{"formula": "USbS", "sg": "P4/nmm, #129", "xc": "DFT-r2SCAN", "colour parameter L*": 67, "redness (a*)": 7, "CIELAB b* (+ yellow, − blue)": 5, "C*": 8}
{"formula": "Ca₂Ag₅Zn₄", "sg": "Immm, #71", "xc": "DFT-r2SCAN", "colour parameter L*": 90, "redness (a*)": -2, "CIELAB b* (+ yellow, − blue)": 6, "C*": 6}
{"formula": "HoNiAl₄", "sg": "Cmcm, #63", "xc": "DFT-r2SCAN", "colour parameter L*": 80, "redness (a*)": -1, "CIELAB b* (+ yellow, − blue)": -1, "C*": 1}
{"formula": "CeGa₆", "sg": "P4/nbm, #125", "xc": "DFT-r2SCAN", "colour parameter L*": 82, "redness (a*)": -1, "CIELAB b* (+ yellow, − blue)": -1, "C*": 2}
{"formula": "orthorhombic MnP", "sg": "Pnma", "xc": "DFT-r2SCAN", "colour parameter L*": 75, "redness (a*)": 0.00, "CIELAB b* (+ yellow, − blue)": 4, "C*": 4}
{"formula": "Hf₂PtGe₂", "sg": "C2/m, #12", "xc": "DFT-r2SCAN", "colour parameter L*": 76, "redness (a*)": 0.00, "CIELAB b* (+ yellow, − blue)": -1, "C*": 1}
{"formula": "Y4Rh2Pd", "sg": "I-42d", "xc": "DFT-r2SCAN", "colour parameter L*": 80, "redness (a*)": 0.00, "CIELAB b* (+ yellow, − blue)": 4, "C*": 4}
{"formula": "Zr₃Ti₃Ge₂Si", "sg": "P-62m, #189", "xc": "DFT-r2SCAN", "colour parameter L*": 76, "redness (a*)": 4, "CIELAB b* (+ yellow, − blue)": 10, "C*": 11}
{"formula": "NbPd14Sb", "sg": "P4/mmm", "xc": "DFT-r2SCAN", "colour parameter L*": 85, "redness (a*)": 0.00, "CIELAB b* (+ yellow, − blue)": 3, "C*": 3}
{"formula": "Ag5Zn2Sn", "sg": "Immm", "xc": "DFT-r2SCAN", "colour parameter L*": 91, "redness (a*)": 0.00, "CIELAB b* (+ yellow, − blue)": 3, "C*": 3}
{"formula": "Mg₂AuIn₈", "sg": "P4/mmm, #123", "xc": "DFT-r2SCAN", "colour parameter L*": 95, "redness (a*)": 0.00, "CIELAB b* (+ yellow, − blue)": 0.00, "C*": 0.00}
{"formula": "CaCo₃Ge₂", "sg": "P6/mmm, #191", "xc": "DFT-r2SCAN", "colour parameter L*": 74, "redness (a*)": 2, "CIELAB b* (+ yellow, − blue)": 2, "C*": 3}
{"formula": "Hf₂CuIn", "sg": "I4/mmm, #139", "xc": "DFT-r2SCAN", "colour parameter L*": 74, "redness (a*)": 5, "CIELAB b* (+ yellow, − blue)": 5, "C*": 7}
{"formula": "Zr3Ti3GeSi2", "sg": "P-62m", "xc": "DFT-r2SCAN", "colour parameter L*": 74, "redness (a*)": 10, "CIELAB b* (+ yellow, − blue)": 5, "C*": 11}
{"formula": "La₃Pt₄In₂Ge₂", "sg": "P-3m1, #164", "xc": "DFT-r2SCAN", "colour parameter L*": 77, "redness (a*)": 0.00, "CIELAB b* (+ yellow, − blue)": 10, "C*": 10}
{"formula": "Ti₂RuCu", "sg": "P4/mmm, #123", "xc": "DFT-r2SCAN", "colour parameter L*": 77, "redness (a*)": -2, "CIELAB b* (+ yellow, − blue)": 3, "C*": 3}